La2NiIrB2N2 (P-4m2) | r²SCAN | free-carrier plasma energy without interband screening 4.15 eV | smallest principal Drude plasma energy ħω_p 3.85 eV | first (lowest) plasmon energy 12.18 eV | solar absorptivity of the opaque material 53 % | fraction of daylight transmitted by a 10-nm-thick film 37 % | width of the energy range where the principal components of Re ε differ in sign 0.00 eV
BaNiSi2 (Pmmn) | r²SCAN | free-carrier plasma energy without interband screening 3.76 eV | smallest principal Drude plasma energy ħω_p 1.04 eV | first (lowest) plasmon energy 12.65 eV | solar absorptivity of the opaque material 53 % | fraction of daylight transmitted by a 10-nm-thick film 35 % | width of the energy range where the principal components of Re ε differ in sign 0.60 eV
NaIr2Ga2 (P4/mbm) | r²SCAN | free-carrier plasma energy without interband screening 4.10 eV | smallest principal Drude plasma energy ħω_p 4.01 eV | first (lowest) plasmon energy 17.73 eV | quasi-static Q_LSPR (−ε1/ε2) at 633 nm 0.23 | solar absorptivity of the opaque material 44 % | fraction of daylight transmitted by a 10-nm-thick film 34 %
Ir3Te4Se2 (C2/m) | r²SCAN | free-carrier plasma energy without interband screening 2.16 eV | smallest principal Drude plasma energy ħω_p 1.66 eV | first (lowest) plasmon energy 20.26 eV | solar absorptivity of the opaque material 52 % | fraction of daylight transmitted by a 10-nm-thick film 21 % | width of the energy range where the principal components of Re ε differ in sign 0.01 eV
Ti4Co3Cu (Pmmm) | r²SCAN | free-carrier plasma energy without interband screening 4.05 eV | smallest principal Drude plasma energy ħω_p 3.87 eV | first (lowest) plasmon energy 15.59 eV | solar absorptivity of the opaque material 48 % | fraction of daylight transmitted by a 10-nm-thick film 25 % | width of the energy range where the principal components of Re ε differ in sign 0.00 eV
NbNi8 (I4/mmm) | r²SCAN | free-carrier plasma energy without interband screening 4.16 eV | smallest principal Drude plasma energy ħω_p 4.07 eV | first (lowest) plasmon energy 12.60 eV | quasi-static Q_LSPR (−ε1/ε2) at 633 nm 0.27 | solar absorptivity of the opaque material 33 % | fraction of daylight transmitted by a 10-nm-thick film 13 %
LaRu2In2B (P4/mmm) | r²SCAN | free-carrier plasma energy without interband screening 2.62 eV | smallest principal Drude plasma energy ħω_p 2.44 eV | first (lowest) plasmon energy 8.68 eV | solar absorptivity of the opaque material 51 % | fraction of daylight transmitted by a 10-nm-thick film 31 % | width of the energy range where the principal components of Re ε differ in sign 0.00 eV
Mg2PdGa2 (C2/m) | r²SCAN | free-carrier plasma energy without interband screening 6.08 eV | smallest principal Drude plasma energy ħω_p 4.95 eV | first (lowest) plasmon energy 13.59 eV | quasi-static Q_LSPR (−ε1/ε2) at 633 nm 0.77 | solar absorptivity of the opaque material 27 % | fraction of daylight transmitted by a 10-nm-thick film 28 %
Ta2Ni9Ga (P4/mmm) | r²SCAN | free-carrier plasma energy without interband screening 2.05 eV | smallest principal Drude plasma energy ħω_p 1.41 eV | first (lowest) plasmon energy 16.66 eV | solar absorptivity of the opaque material 38 % | fraction of daylight transmitted by a 10-nm-thick film 13 % | width of the energy range where the principal components of Re ε differ in sign 0.00 eV
CsPtSn2 (Cmcm) | r²SCAN | free-carrier plasma energy without interband screening 3.27 eV | smallest principal Drude plasma energy ħω_p 1.55 eV | first (lowest) plasmon energy 9.40 eV | solar absorptivity of the opaque material 55 % | fraction of daylight transmitted by a 10-nm-thick film 43 % | width of the energy range where the principal components of Re ε differ in sign 0.00 eV
Pd2Cu2Au5 (P-1) | r²SCAN | free-carrier plasma energy without interband screening 6.68 eV | smallest principal Drude plasma energy ħω_p 5.79 eV | quasi-static Q_LSPR (−ε1/ε2) at 633 nm 0.62 | solar absorptivity of the opaque material 31 % | fraction of daylight transmitted by a 10-nm-thick film 32 % | width of the energy range where the principal components of Re ε differ in sign 0.00 eV
CuNb2Te4 (P3m1) | r2SCAN+rVV10 | free-carrier plasma energy without interband screening 2.15 eV | smallest principal Drude plasma energy ħω_p 0.86 eV | first (lowest) plasmon energy 0.64 eV | optical transparency window width ΔE above the plasmon 0.57 eV | solar absorptivity of the opaque material 61 % | fraction of daylight transmitted by a 10-nm-thick film 29 %
LaPd4S2 (P4_2/mnm) | r²SCAN | free-carrier plasma energy without interband screening 2.63 eV | smallest principal Drude plasma energy ħω_p 1.95 eV | first (lowest) plasmon energy 14.76 eV | solar absorptivity of the opaque material 53 % | fraction of daylight transmitted by a 10-nm-thick film 26 % | width of the energy range where the principal components of Re ε differ in sign 0.00 eV
CsCl-type PdAl | r²SCAN | free-carrier plasma energy without interband screening 8.29 eV | first (lowest) plasmon energy 2.38 eV | optical transparency window width ΔE above the plasmon 0.00 eV | quasi-static Q_LSPR (−ε1/ε2) at 633 nm 6.1 | solar absorptivity of the opaque material 24 % | fraction of daylight transmitted by a 10-nm-thick film 77 %
Zr4GeC2 (Cmcm) | r²SCAN | free-carrier plasma energy without interband screening 3.22 eV | smallest principal Drude plasma energy ħω_p 2.70 eV | first (lowest) plasmon energy 18.53 eV | solar absorptivity of the opaque material 51 % | fraction of daylight transmitted by a 10-nm-thick film 29 % | width of the energy range where the principal components of Re ε differ in sign 0.00 eV
RhIr6Pt (P4/mmm) | r²SCAN | free-carrier plasma energy without interband screening 8.62 eV | smallest principal Drude plasma energy ħω_p 8.26 eV | quasi-static Q_LSPR (−ε1/ε2) at 633 nm 0.78 | solar absorptivity of the opaque material 19 % | fraction of daylight transmitted by a 10-nm-thick film 10 % | width of the energy range where the principal components of Re ε differ in sign 0.00 eV
Pt4GaSn (P4/mmm) | r²SCAN | free-carrier plasma energy without interband screening 7.66 eV | smallest principal Drude plasma energy ħω_p 7.56 eV | quasi-static Q_LSPR (−ε1/ε2) at 633 nm 0.46 | solar absorptivity of the opaque material 31 % | fraction of daylight transmitted by a 10-nm-thick film 30 % | width of the energy range where the principal components of Re ε differ in sign 0.00 eV
ScGa7 (Fm-3m) | r²SCAN | free-carrier plasma energy without interband screening 8.00 eV | first (lowest) plasmon energy 14.04 eV | quasi-static Q_LSPR (−ε1/ε2) at 633 nm 1.4 | solar absorptivity of the opaque material 16 % | fraction of daylight transmitted by a 10-nm-thick film 12 % | ⟨ε2^inter⟩ (800–2500 nm) 90
Ba2Al3Si (Pmm2) | r²SCAN | free-carrier plasma energy without interband screening 2.48 eV | smallest principal Drude plasma energy ħω_p 2.12 eV | first (lowest) plasmon energy 10.70 eV | solar absorptivity of the opaque material 59 % | fraction of daylight transmitted by a 10-nm-thick film 35 % | width of the energy range where the principal components of Re ε differ in sign 0.00 eV
Sr4AuN2 (Cmcm) | r2SCAN+rVV10 | free-carrier plasma energy without interband screening 2.39 eV | smallest principal Drude plasma energy ħω_p 1.16 eV | first (lowest) plasmon energy 1.09 eV | optical transparency window width ΔE above the plasmon 0.00 eV | solar absorptivity of the opaque material 66 % | fraction of daylight transmitted by a 10-nm-thick film 47 %
IrCu4Zn (Cmmm) | r²SCAN | free-carrier plasma energy without interband screening 5.31 eV | smallest principal Drude plasma energy ħω_p 4.99 eV | quasi-static Q_LSPR (−ε1/ε2) at 633 nm 0.18 | solar absorptivity of the opaque material 36 % | fraction of daylight transmitted by a 10-nm-thick film 20 % | width of the energy range where the principal components of Re ε differ in sign 0.00 eV
CaGaSi (P63/mmc) | r²SCAN | free-carrier plasma energy without interband screening 3.81 eV | smallest principal Drude plasma energy ħω_p 2.64 eV | first (lowest) plasmon energy 13.63 eV | solar absorptivity of the opaque material 56 % | fraction of daylight transmitted by a 10-nm-thick film 34 % | width of the energy range where the principal components of Re ε differ in sign 0.00 eV
ZrTa2N4 (Cmcm) | r²SCAN | free-carrier plasma energy without interband screening 3.45 eV | smallest principal Drude plasma energy ħω_p 2.55 eV | first (lowest) plasmon energy 15.90 eV | solar absorptivity of the opaque material 57 % | fraction of daylight transmitted by a 10-nm-thick film 56 % | width of the energy range where the principal components of Re ε differ in sign 0.00 eV
ScAg2Sn (Pmmn) | r²SCAN | free-carrier plasma energy without interband screening 3.59 eV | smallest principal Drude plasma energy ħω_p 2.89 eV | first (lowest) plasmon energy 11.34 eV | quasi-static Q_LSPR (−ε1/ε2) at 633 nm 0.08 | solar absorptivity of the opaque material 43 % | fraction of daylight transmitted by a 10-nm-thick film 26 %